First-principles data

formula	symmetry	method	E_form [eV atom⁻¹]
Au3AgCu2	P4/mmm	DFT-r2SCAN	-0.06